First-principles data

formula  space group  theory  CBM effective mass [m_0]
AlSc3Zn2O8  R-3m, no. 166  r2SCAN  0.40